Calculated properties

According to PBEsol, the (001) surface of Fe2Al3 [I4/mmm] (14.2 Å film) has a surface energy of 1.27 J/m².